crystal & space group & case & functional & remark & result \\
\hline
O interstitial near the Si(001) interface with HfO$_2$ & - & 0.7 Å into the Si from interface 1, the upper (001) face of Si against HfO2, bonded to 2 Si at charge 0, bonded to 1 Hf + 2 Si at charge -2 & TASK & one site in one model; one charge is only metastable; not converged with the cell's size; the same calculation in HSE06 missed its lab check & thermodynamic transition level ε(0/-1) relative to the Si valence band maximum 2.40 eV \\
amorphous SiO2 with 4.1 OH per nm² & - & reaction O-H* + O-Ta(NMe2)4* → (O)2Ta(NMe2)3* + HNMe2 (later ligand exchange; following O-H* + Ta(NMe2)5 → O-Ta(NMe2)4* + HNMe2; the grafted Ta is bonded to one O of the surface), 1.45 nm² cell & rev-vdW-DF2//r²SCAN+rVV10 & not checked against measurements; one patch of a glass that a learned potential made & reaction energy to the separated products 0.13 eV; reaction energy to separated products at the most favorable site found 0.01 eV; reaction energy, final state = products on the surface before desorption -0.63 eV; desorption energy of the gas-phase product 0.76 eV \\
4H-silicon carbide & - & chlorine–vacancy defect pair (Cl$_\text{C}$–V$_\text{Si}$), on the hexagonal site of C and the quasi-cubic site of Si, net spin 2 μB at charge +1 and 1 μB at charge 0 & HSE06 + one-dimensional multiphonon theory & the spin is unsure; the carrier changes its orbital on the way; other routes probably dominate; such values missed their lab check badly, and real capture can be far faster & direct NMP hole capture cross section, 300 K, charge state 0 2.2e-21 cm²; direct NMP hole capture cross section, 150 K, charge state 0 1.6e-21 cm²; direct NMP hole capture cross section, 450 K, charge state 0 4.8e-21 cm²; direct multiphonon hole capture coefficient at 300 K for the defect in charge state 0 2e-14 cm³/s; local Arrhenius activation energy of the cross-section for capturing a hole at charge 0, near 300 K 0.03 eV \\
2H-molybdenum disulphide & P6$_3$/mmc & chlorine–oxygen defect pair (Cl$_\text{S}$–O$_\text{S}$), 2H polytype, at the measured lattice, charge 0, Cs symmetry & r2SCAN meta-GGA & - & mean O–Mo distance (defect O to 3 Mo neighbours) 2.047 Å; total spin magnetic moment 1 Bohr magnetons \\
amorphous In-Zn oxide (In:Zn = 5:1) & - & O atom (bonded to 4 In; 2.74 Å from the defect) at interstitial H (charge +1; as a hydroxyl; nearest metals Zn at 2.5 Å, Zn at 2.5 Å, In at 2.7 Å, In at 2.7 Å and In at 2.8 Å) & HSE06 on r²SCAN geometries & such values missed their lab check; a learned potential made the glass & ¹⁷O quadrupolar coupling constant C_Q -1.28 MHz \\
IrAl & Pm-3m & Bi migration by the vacancy mechanism, on Al's site, paired with a vacancy of Al & optB86b-vdW on r²SCAN geometries & the same calculation in r2SCAN missed its lab check; an upper bound & diffusion activation energy at constant vacancy concentration 1.24 eV \\
the gas-phase ion-pair formation e⁻ + BCl2(NiPr2) → BCl(NiPr2)⁺ + Cl⁻ + e⁻ & - & - & r²SCAN-D4//ωB97X-D3(BJ) & not checked against measurements & 0 K thermochemical threshold energy 7.31 eV \\
cubic rhodium aluminide & Pm$\bar{3}$m & vacancy-mediated ruthenium diffusion, on Rh's site, paired with a vacancy of Rh & optB86b-vdW on r²SCAN geometries & not checked against measurements & vacancy–solute binding energy, positive for attraction -0.07 eV \\
monoclinic hafnia & - & indium–copper defect pair (In$_\text{Hf}$–Cu$_\text{i}$), charge +1, spin 1/2, about C1 symmetry, nucleus: Cu with 4 O at 1.90 to 1.93 Å, 1 In at 2.51 Å and 1 Hf at 2.58 Å, part of the defect and with the most spin & PBEsol on HSE06 geometries & transition-metal guests' couplings missed their lab check; much of the isotropic part may be the PAW potential's error; the orbital term is left out, and may be large & ⁶³Cu isotropic hyperfine constant -235 MHz \\
ordered Hf$_{0.5}$Zr$_{0.5}$O$_2$ & Pc & lanthanum–nitrogen defect pair (La$_\text{Zr}$–N$_\text{O}$), an ordered alloy, in its lowest form at each charge & HSE06 hybrid DFT & the supercell may bias an open shell's anisotropy; not checked against measurements & linear strain dependence of the formation energy under in-plane biaxial tension on (001), defect charge +1, Fermi level pinned at the valence band edge -294 meV/%; linear coefficient of E$_f$(ε) for uniaxial stress in the [100] direction, ε > 0 in tension, charge state +1, ε$_F$ at the VBM -136 meV/% \\
H interstitial near the SiO$_2$/4H-SiC(1$\bar{1}$00) interface & - & 5.6 Å into the 4H-SiC from interface 2, bonded to 1 C at charge +1, bonded to 4 Si at charge -1 & HSE06 hybrid DFT & one site in one model; this method missed its lab check & one third of the trace of the 1H hyperfine tensor A, atom with the most spin, charge state 0 1061.5 MHz \\
In-O bond breaking by H$_3$PO$_4$(aq) in In$_2$O$_3$ modeled as an In(OH)F(H$_2$O)-OIn(OH)$_2$(H$_2$O) cluster & - & 3 further explicit waters, etchant at 1 mol/L, a path on which the metal first binds the new group & PBE0-D3(BJ)/SMD//B3LYP-D4 & this method missed its lab check; includes the metal's uptake of water; the metal may hold too few waters; forms with a further bridge, which can be much lower, were left out & Gibbs free energy of the reactant complex relative to the separated reactants at 25 °C -93.4 kJ mol⁻¹; activation free energy from the separated reactants to the first transition state (In–O bond formation) at 25 °C -74.2 kJ mol⁻¹ \\
perfect crystal of hcp Ru & - & pulled normal to (10-15) at 0 K with the lateral lattice held and no shear, in its smallest cell, which allows no slip, tension positive & RPBE & - & normal stress at 0% elongation -0.2 GPa; normal stress at 3% elongation 15.5 GPa; normal stress at 6% elongation 27.3 GPa; normal stress at 9% elongation 35.7 GPa; normal stress at 12% elongation 37.7 GPa; normal stress at 12.75% elongation 36.3 GPa \\
low-density a-InGaZnO$_4$ model with ρ = 5.53 g·cm⁻³ & - & In atom (with a share of the trapped electrons; neighbours O at 2.11, 2.17, 2.21 and 2.54 Å; nearest metal Zn at 2.73 Å; 1.75 Å from the defect) at an O vacancy with one H 3.2 Å away (charge -1; as H on metal; the missing O was bonded to 3 In and 1 Ga; the metals nearest to the vacant site are Zn at 1.4 Å, In at 1.8 Å, In at 2.3 Å, Ga at 3.0 Å and Ga at 3.5 Å) & r2SCAN meta-GGA & a learned potential made the glass; metals trap two of the electrons, and in HSE06 such forms are almost never as stable as charge +1; includes a lasting rearrangement of the glass & excess s-electron population in the atomic sphere over that of the same atom in the absence of the defect 0.13 \\
the reaction Ir(MeCp)(cod)* → Ir(cod)* + (MeCp)* on Ir(111) precovered with 5.6 NH per nm² & - & 1.61 nm² cell, cod: 1,5-cyclooctadiene & harmonic transition-state theory on optB88-vdW//rev-vdW-DF2 & the same calculation in rev-vdW-DF2 missed its lab check on clean surfaces' barriers; the layer has a lower arrangement that the search missed; the search may have missed a lower arrangement of the layer; DFT didn't follow the whole path; may be too fast, as any rise to the separated fragments isn't counted & log10(k$_1$/s⁻¹), forward step, T = 200 °C -7.5; log10(k$_1$/s⁻¹), forward step, T = 300 °C -4.0; log10(k$_1$/s⁻¹), forward step, T = 400 °C -1.6; log₁₀ of the reaction probability per gas-surface collision at 300 °C, without blocking by the layer -11.2 \\
rutile germania & P4$_2$/mnm & germanium-site tungsten, charge +2 & r2SCAN meta-GGA & - & off-center displacement of W 0.00 Å \\
AlN(0001), with three F for every four top Al atoms & - & surface Al atom (bonded to 3 N, and to C of the adsorbate; 1.8 Å below the adsorbate-free surface's top heavy atom) beside reacted GaMe3 (split into C2H6Ga (on Al and F) and CH3 (on Al)), coverage 1.00 per nm² & HSE06 ΔSCF on r²SCAN+rVV10 geometries & its lab check passed, but had no case like this; the slab has an unscreened polarization field; the slab's own field lowers the top's lines by roughly 0.55 eV against the substrate's; its calibration, in a metal, may not carry over; other products may be lower & Al 2p3/2 core ionization energy (relative to the vacuum level of the surface with no adsorbate, calibrated using one experimental peak) 80.56 eV \\
otherwise H-covered Si(111) & - & band of the bend of SiH bonded to three Si (2 modes per cell) at the reacting site after the step BH3(g) → BH2* + H* (at two neighbouring top atoms (bare Si and bare Si)), 1.2 nm² cell & r²SCAN+rVV10 & the product may have lower forms & harmonic vibrational frequency of the band's lowest mode 626 cm^-1; max. harmonic freq. in the band 635 cm^-1 \\
zinc-blende InP & F-43m & O on P's site next to P on In's site, charge +3, C3v symmetry, local vibrational mode: the 2nd highest of 5 found about its light atoms, 2-fold degenerate & r2SCAN meta-GGA & - & mode kinetic energy fraction on the defect P 0.65; mode kinetic energy fraction on the defect O 0.08; weight in the mode's kinetic energy distribution (KED) of a single P at 2.28 Å from the defect P, highest of 3 such atoms 0.08; mode kinetic energy fraction on the 2nd largest contributor of the 3 P neighbors 2.28 Å from the defect's P 0.08; mode kinetic energy fraction on the 3rd largest contributor of the 3 P neighbours 2.28 Å from the defect's P 0.08 \\
wurtzite gallium nitride & - & molybdenum at an interstitial site, charge +3, spin 3/2, about Cs symmetry, nucleus: Mo with 6 N at 2.04 to 2.45 Å and 5 Ga at 2.44 to 2.69 Å, part of the defect and with the most spin & HSE06 hybrid DFT & - & site spin magnetisation (Voronoi-cell integration) 2.120 electrons; N$_s$↑ − N$_s$↓ in the atom's PAW sphere 0.008 electrons; PAW-sphere p spin population of the atom -0.001 electrons; atomic d spin population ρ$_d$ (PAW sphere) 1.872 electrons; f component of the site's PAW-sphere spin magnetisation 0.003 electrons \\
near-interface oxygen vacancy in the a-Al$_2$O$_3$/SnO(001) stack & - & 7.6 Å into the SnO from interface 2, at a site bonded to 4 Sn & HISS & one site in one model; one charge is only metastable; the same calculation in HSE06 missed its lab check & +1/0 trap level above the SnO valence band edge -0.05 eV \\
amorphous oxide with a metal composition of In:Ga:Zn = 5:1:6 & - & O atom (bonded to 2 In and 1 Zn; 2.92 Å from the defect) at interstitial H (charge +1; as a hydroxyl; nearest metals Ga at 2.4 Å, In at 2.6 Å, Zn at 2.9 Å, In at 3.1 Å and In at 3.2 Å) & LAK on r²SCAN geometries & such values missed their lab check; a learned potential made the glass & ¹⁷O quadrupolar coupling constant C_Q 5.70 MHz \\
clean TiO$_2$-terminated (001) surface of tetragonal SrTiO$_3$ & - & etch step *OH + *OH → *O + H2O(g) (H2O forming from OH and a neighbouring OH; once the site has reacted with 2 HCl), 1.21 nm² cell & HSE06-D3(BJ)//r²SCAN+rVV10 & not checked against measurements; the initial surface may have a lower form & reaction energy to the separated products 1.99 eV; ΔE$_r$ for forming the adsorbed products, before they desorb 0.77 eV \\
Al(C$_2$H$_5$)$_3$Cl* + ZrCl$_3$* → Al(C$_2$H$_5$)$_2$Cl* + Zr(C$_2$H$_5$)Cl$_3$* on the Al-terminated D023 ZrAl$_3$(110) surface & - & - & harmonic transition-state theory on rev-vdW-DF2 & this method missed its lab check on barriers; the saddle is only one stage's, and another may be higher; DFT didn't follow the whole path & log10 of the forward rate constant in s⁻¹ at 200 °C, per site at unit coverages 8.2; log10 of the forward rate constant in s⁻¹ at 300 °C, per site at unit coverages 8.8; log10 of the forward rate constant in s⁻¹ at 400 °C, per site at unit coverages 9.2; log10 of the reverse rate coefficient in s⁻¹ per surface site at 300 °C, for unit coverages of the reacting species 0.7 \\